{"compound": "ScAgTe2", "space_group": "P-421m", "system": "(001) surface, 18.2 Å film", "method": "HISS+SOC", "theoretical Eg [eV]": 1.45}
{"compound": "SrRhBi", "space_group": "P21/m", "system": "(010) surface, 4.5 Å film", "method": "r2SCAN", "work function φ [eV]": 3.17}
{"compound": "Hf3AlN", "space_group": "Cmcm, #63", "method": "AM05", "average DOS within approximately ±0.4 eV of the Fermi level [states/eV per atom]": 0.517}
{"compound": "IrPd3As8", "space_group": "R-3, #148", "system": "point defect Si_As (next to 1 As and 3 Pd), 1 in 16", "method": "r2SCAN", "average DOS within approximately ±0.4 eV of the Fermi level [states/eV per atom]": 0.333}
{"compound": "Rb2NaTiF6", "space_group": "Fm-3m", "system": "O substituting for F, 1 in 24", "method": "PBEsol", "ΔE_sub [eV]": -0.10}
{"compound": "Hf2CSe", "space_group": "R3m", "system": "(11-20) surface, 8.4 Å film", "method": "HSE03", "work function φ [eV]": 3.79}
{"compound": "Sc6WSi7", "space_group": "C2/c, #15", "system": "far pair", "method": "HSE06", "remark": "doubtful: it includes the strain energy of another functional's geometry", "pair binding energy (negative = bound) [eV]": -0.184}
{"compound": "LaPdZnGe2", "space_group": "I-4m2, #119", "system": "neutral point defect Zn_Pd, 25-atom cell, from the pure elements", "method": "r2SCAN", "formation enthalpy [eV]": 1.13}
{"compound": "RuCu3Al4", "space_group": "P4/mmm, #123", "system": "point defect Ga_Al, 1 in 16", "method": "r2SCAN+D3(BJ)-ATM", "average DOS within approximately ±0.4 eV of the Fermi level [states/eV per atom]": 0.326}
{"compound": "In2MnNiO6", "space_group": "P21/c", "system": "(010) surface, 5.3 Å film", "method": "HSE06", "ionisation energy [eV]": 7.13}
{"compound": "WTiO4", "space_group": "I41md", "method": "HSE06", "average DOS within approximately ±0.4 eV of the Fermi level [states/eV per atom]": 0.386}
{"compound": "CrAs2", "space_group": "C2/m", "system": "(100) surface, 11.5 Å film", "method": "PBEsol", "remark": "doubtful", "work function φ [eV]": 4.62}